Calculated properties

crystal; space group; theory; result
MnCoP; Pnma; r2SCAN meta-GGA; "energy of antiparallel relative to parallel spins with identical cell and atomic positions 52.2 meV per magnetic atom; shift in FM stabilisation energy relative to antiparallel order for each 1% of volume expansion -1.58 meV per magnetic atom; volume change on going from antiparallel to parallel spin order -0.43 %; moment magnitude with parallel spin alignment relative to that with antiparallel alignment 0.97"
LuMnCo; Imma, no. 74; r2SCAN meta-GGA; "energy of antiparallel relative to parallel spins with identical cell and atomic positions 61.7 meV per magnetic atom; shift in FM stabilisation energy relative to antiparallel order for each 1% of volume expansion -0.59 meV per magnetic atom; volume change on going from antiparallel to parallel spin order -0.42 %; moment magnitude with parallel spin alignment relative to that with antiparallel alignment 1.05"
Mn3Ga2; I4/mmm, no. 139; r2SCAN meta-GGA; "energy of antiparallel relative to parallel spins with identical cell and atomic positions -63.1 meV per magnetic atom; shift in FM stabilisation energy relative to antiparallel order for each 1% of volume expansion 0.69 meV per magnetic atom; moment magnitude with parallel spin alignment relative to that with antiparallel alignment 0.99"